DFT results

Mg2BiPO6 (Cmcm) by HSE06 → calculated minimum direct band gap 5.112 eV, direction-averaged hole mass mh (harmonic mean) 2.553 m_e
Co4NiCu3 (R-3m, No. 166) by PBEsol → average volume per atom 10.7 A^3/atom